3C-SiC (F-43m, cubic), Na on the C site, q = +3, Na displaced from the lattice site after relaxation by PBEsol (partly with r²SCAN force constants) + T-matrix (remark: not checked against measurements; the defect's scattering is probably a little low; a charged defect's resonance can depend on the cell's size; from a small supercell, whose images affect the defect strongly; rough, as a distortion around the defect is nearly unstable) -> minimum resonant phonon-scattering frequency, sharp or broad, from the phase shifts δ(ω) 2.2 THz